| Crystal | Symmetry | Method | Remark | Enthalpy of formation [eV/atom] | measured |
|---|---|---|---|---|---|
| intermetallic AgCu2Al3 | P-3m1 | HSE06 hybrid DFT | - | -0.04 | - |
| Al2PSbO8 | Cmmm | r2SCAN+D3(BJ) | - | -2.45 | - |
| hafnium silver tin nitride (Hf4AgSnN2) | P-6m2 | PET-OMat-S (machine-learned potential) | - | -0.99 | - |
| ordered LiGa0.5Al0.5Se2 | I-42m | r2SCAN+D4+SOC | - | -1.13 | - |
| intermetallic Zr2AuAg | Pmmm | AM05 | - | -0.30 | - |
| LiPd2Au9 | P-3m1 | DFT-LDA | doubtful: it includes the strain energy of another functional's geometry | -0.15 | - |
| intermetallic VPt | Cmmm | DFT (PBEsol) | - | -0.52 | - |
| LiCNS | R3m | RPA@r2SCAN | - | -0.45 | - |
| magnesium copper tin telluride (MgCu2SnTe4) | I-42m | DFT-LDA | - | -0.24 | - |
| intermetallic TaRh2Ni | P4/mmm | r2SCAN meta-GGA | - | -0.54 | - |
| ZnSnAs2 | R3m | HSE06 hybrid DFT | doubtful: it includes the strain energy of another functional's geometry | -0.22 | ZnSnAs2 (I-42d): formation enthalpy = -58.6 kJ/mol, or -0.152 eV/atom |
| titanium sulfide (Ti5S4) | I4/m | SOGGA | - | -1.41 | - |